Simulation summary

We ran r2SCAN+rVV10 on the reaction Na-O + NH3 → Na-NH2 + H-O of one molecule with one Na-O bond in amorphous-phase Na2Si2O5 (for cleavage of one typical Na–O bond of length 2.33 Å, Na center bound to 5 O, departing O bound to 1 Si and 3 Na, angles at O of 94°, 101° and 113° to the bond) (remark: this method missed its lab check on reaction energies; a learned potential made the glass; other bonds change too; the search is unsure in glasses with a metal; the attacked bond doesn't fully break) and found that its free energy of reaction (each gas at 1 bar, 25 °C) is 2.17 eV, its free energy of reaction (each gas at 1 bar, 400 °C) is 2.78 eV and its free energy of reaction (each gas at 1 bar, 900 °C) is 3.55 eV.

We ran r2SCAN+rVV10 on the reaction Ge-Ge + HF → Ge-F + H-Ge of one molecule with one Ge-Ge bond in amorphous-phase GeSe (scission of a representative 2.55 Å Ge–Ge bond, attacked end attached to 2 Se and 2 Ge, leaving end to 3 Se and 1 Ge at 105°, 115° and 132° relative to the scissile bond) (remark: this method missed its lab check on reaction energies; a learned potential made the glass) and found that its free energy of reaction (each gas at 1 bar, 25 °C) is 0.48 eV, its free energy of reaction (each gas at 1 bar, 400 °C) is 1.04 eV and its free energy of reaction (each gas at 1 bar, 900 °C) is 1.75 eV.

When the reaction Zn-O + H2 → Zn-H + H-O of one molecule with one Zn-O bond in amorphous-phase InGaZnO4 (at one 1.97 Å bond of the attacked ZnO4 unit, selected for low transition-state energy, the leaving O bound to 2 Zn and 2 In at 84°, 113° and 166° from the bond) is calculated with r2SCAN+rVV10 (remark: this method missed its lab check on reaction energies; a learned potential made the glass; other bonds change too; the search is unsure in glasses with a metal; reducing the cations instead may be far more favourable), the free energy of reaction (each gas at 1 bar, 25 °C) is 0.75 eV, the free energy of reaction (each gas at 1 bar, 400 °C) is 1.26 eV and the free energy of reaction (each gas at 1 bar, 900 °C) is 1.94 eV.

We ran r2SCAN+rVV10 on the reaction Si-O + H2S → Si-SH + H-O of one molecule with one Si-O bond in methylated silica glass (SiCOH) with equal numbers of methyl groups and Si atoms (simulation cell Si22C22O33H66) (attack on Si bonded to 3 O and 1 C, cleaving one 1.63 Å bond to O that bridges 2 Si at 132°, site chosen for low TS energy) (remark: this method missed its lab check on reaction energies; the glass is a bond-switching model) and found that its free energy of reaction (each gas at 1 bar, 25 °C) is 1.22 eV, its free energy of reaction (each gas at 1 bar, 400 °C) is 1.81 eV and its free energy of reaction (each gas at 1 bar, 900 °C) is 2.56 eV.